DFT results

With r2SCAN+rVV10, we obtain for Ba$_{12}$Sb$_5$P$_2$ in No. 12 a magnetic moment per atom of 0.14 μB per atom.

With r2SCAN+U, we obtain for strontium manganese iron oxide (Sr$_5$MnFe$_4$O$_{10}$) in No. 65 a magnetic moment per atom of 0.20 μB per atom.

Calculations on La2Co2O5 in Pnma with r2SCAN+U yield a magnetic moment per atom of 0.00 μB per atom.

With r2SCAN meta-GGA, we obtain for manganese rhodium silicide (Mn$_2$Rh$_3$Si) in No. 65 a magnetic moment per atom of 1.55 μB per atom.

Calculations on La$_3$Ti$_3$O$_8$Se$_2$ in No. 11 with r2SCAN+U yield a magnetic moment per atom of 0.00 μB per atom.

Calculations on Sc12Co5Ga in Immm with r2SCAN meta-GGA yield a magnetic moment per atom of 0.00 μB per atom.

With r2SCAN+U, we obtain for ZnPuF$_6$·3H$_2$O in No. 2 a magnetic moment per atom of 0.24 μB per atom.

With r2SCAN+U, we obtain for MnAl$_2$AsO$_8$ in No. 65 a magnetic moment per atom of 0.20 μB per atom.

Calculations on LiMnGaF6 in P-31c with r2SCAN+U yield a magnetic moment per atom of 0.00 μB per atom.

With r2SCAN meta-GGA, we obtain for zirconium manganese iridium silicide (Zr$_2$MnIr$_3$Si$_4$) in No. 115 a magnetic moment per atom of 0.00 μB per atom.

With r2SCAN meta-GGA, we obtain for intermetallic PuPtIn in No. 189 a magnetic moment per atom of 0.00 μB per atom.

With r2SCAN+U+rVV10, we obtain for AgMnBr3 in C2/m a magnetic moment per atom of 0.00 μB per atom.